When In2Au6SnSb (space group Pmm2) is calculated with GGA-PBEsol (remark: doubtful), the ΔH_mix relative to InAu₃Sn (Pmmn) and InAu₃Sb (Pmmn) is -0.788 meV per atom.